## In on Hf's site near the interface of amorphous HfO2 on amorphous InGa3Zn2O8, 5.7 Å into the amorphous HfO2 from interface 1, at a site bonded to 7 O
HISS results
remark: one site in one model; shallow levels aren't counted
stable charge state q at EF = EV (amorphous InGa3Zn2O8): 1 e
stable charge state at the CBM of amorphous InGa3Zn2O8: -1 e